Computed values

When Ba2NdRuO6 (C2/m) is calculated with DFT (r2SCAN), the E(VB) − E(VB−1) in the spin channel of the valence-band maximum is 0.20 eV.